At the r2SCAN+rVV10 level, C16H21NO2 [P21, #4] shows a shortest C–H distance of 1.08 angstrom, a shortest C–O distance of 1.23 angstrom, a shortest C–N distance of 1.36 angstrom and a shortest C–C distance of 1.39 angstrom.